Simulation summary

With r2SCAN+rVV10, we obtain for polar o-HfO₂ (110) (bulk Pmn2_1, free-standing slab, 2 cation layers) (pristine surface, indexed using lattice parameters 3.4, 5.1 and 3.8 Å) (remark: not checked against measurements) a ratio of mid-film to bulk polar displacement along the bulk polar direction of 101 %, an abs. IP polar displacement, cations vs. anions, film center of 0.317 Å and a size of the out-of-plane polar shift between the cation and anion sublattices in the middle of the film of 0.000 Å.

Calculations on the reaction MoSCl₂(g) + e⁻ → MoSCl⁻(g) + Cl(g) with r2SCAN-D4//ωB97X-D3(BJ) (remark: not checked against measurements) yield an Eth (thermochemical, 0 K) of 2.27 eV.

With rev-vdW-DF2, we obtain for the reaction RuCp2* → Ru(Cp)* + (Cp)* on Al-terminated RuAl(100) (remark: this method puts whole depositions too far uphill) a reaction energy at infinite separation of the adsorbed species of -1.90 eV.

Calculations on gaseous AlMe(NH3)⁺ (doublet, cation of: ammine(methyl)aluminium) with ωB97X-D3(BJ) yield a vibrational zero-point energy of 2.021 eV.

With DFT (r2SCAN), we obtain for crystalline germanium (Fd-3m) with 3.4×10²⁰ cm⁻³ of arsenic impurities occupying 0.781% of the lattice sites (periodic charge-neutral doping, pristine r2SCAN lattice constants, SOC not included, using the L-valley conduction band edge) (remark: not checked against measurements) a position of the Γ conduction-band minimum relative to Ec before doping of -0.062 eV, a doping-induced shift of the Γ valley relative to the conduction band edge of -0.017 eV, an undoped-host conduction valley offset from the CBM at 0.81 along Γ→X of 0.346 eV and a change with doping in the height above the conduction band edge of the valley lying 0.81 of the way from Γ to X of 0.006 eV.

Calculations on the band of the rock of CH3 bonded to Si (the highest in wavenumber of 3 such; 3 modes per cell) at the reacting site after the step N-H* + SiMe3(NMe2) → N-SiMe3* + HNMe2 on α-cristobalite SiO2(101) with 4.9 NH2 per nm² (1.6 nm² cell) with DFT-PBEsol (remark: such values missed their lab check in r2SCAN+rVV10; one of several forms of this termination; the product may have lower forms) yield an intensity-weighted band centre (harmonic) of 836 cm^-1.

With r2SCAN+rVV10, we obtain for a Hf atom (bonded to 4 F, and to 2 Cl of the surface) of intact adsorbed HfF4 on dimerized Si(100) (2×1) with a monolayer of Cl, one on each dimer atom (adsorbed at an areal density of 0.85/nm²) (remark: at best metastable, as a reacted form is lower) a length of the shortest hafnium–fluorine bond of 1.88 Å, a maximum bond distance r_max(Hf–F) of 1.96 Å, a length of the Hf-Cl bond to the substrate of 2.92 Å and a height h above the top non-H atom of the adsorbate-free slab of 1.6 Å.

Calculations on the reaction Si(nPr)(OMe)3 → Si(nPr)(OMe)2* + OMe* (Si(nPr)(OMe)3 = trimethoxy(propyl)silane) on pristine Cu(111) (lateral cell area: 1.48 nm²) with RPBE//r2SCAN+rVV10 (remark: r2SCAN+rVV10 missed its lab check on barriers) yield an activation energy Ea referenced to the adsorbed state of 1.61 eV and a transition-state energy relative to the separated reactants of 2.38 eV.

With PBEsol on r2SCAN+rVV10 geometries, we obtain for polar orthorhombic Pca2₁ Hf₀.₅Zr₀.₅O₂ with La on an Hf site paired with a vacant O site at the 180° domain wall on (110) (tetragonal pattern flipped across the wall, polar layers lined up, alternating cation planes stacked along c, complex in the +1 charge state occupying (0, 0, 0) and (0.25, -0.25, 0.25) of the nonpolar parent structure, 3-coordinated oxygen site, one complex every 74 Å² of wall) (remark: not checked against measurements; the defect changes its form as the wall passes; a layer can be half reversed, so the wall's places are only nominal; uncorrected for its images' field, which can attract the wall) a binding energy of the defect to the domain wall, positive for attraction of 1.002 eV.

Calculations on the ligand exchange [Sn(OH)₄(H₂O)₂] + C₅H₈O₂ → [Sn(C₅H₇O₂)(OH)₃(H₂O)] + 2 H₂O in water (ligand, in any protonation state: acetylacetonate) with LC-ωPBE-D3(BJ)/SMD//B3LYP-D4 with no outer waters (remark: not checked against measurements, and ωB97M-V/SMD's mean absolute error on binding constants is 8.1 log units) yield a log K at 25 °C of 4.2.

Calculations on Bi on Ga's site in free-standing monolayer GaS with hybrid DFT (HSE06) (remark: a lower bound, as the guest's own compounds aren't counted; not checked against measurements) yield an E_f(q = 0), Ga-rich, μ_Bi = μ(solid Bi) of 2.71 eV and an E_f(q = 0), S-rich, μ_Bi = μ(solid Bi) of 1.16 eV.

With transition-state theory on r2SCAN+rVV10, we obtain for HfCl4 adsorbed on a full inhibitor layer of dichlorodimethylsilane (bound by SiMe2Cl2 + H* → SiC2H6Cl* + HCl; 2.6 per nm²) on amorphous Si₃N₄ film surface with NH₂ and NH site densities of 4.3 and 4.3 nm⁻², respectively (lateral cell area: 1.16 nm²) (remark: not checked against measurements; one patch of a glass that a learned potential made; the slab has a lower form; with estimated vibrations) an Arrhenius activation energy of molecular desorption at 250 °C of 0.70 eV, a log10 A (s⁻¹), molecular desorption, 250 °C of 19.5, a decadic logarithm of the molecular desorption rate constant in s⁻¹ at 150 °C of 11.2 and a decadic logarithm of the molecular desorption rate constant in s⁻¹ at 250 °C of 12.8.